W2NbGe2Si4 [Fmm2]
functional: rSCAN
electronic DOS in a window of about ±0.4 eV centered on the Fermi energy: 0.251 states/eV per atom

Sn3YLa4(101) slab [I4/mcm, #140], 13.9 Å thick film
functional: HISS
remark: doubtful: it includes the strain energy of another functional's geometry
γ_surf: 0.92 J m⁻²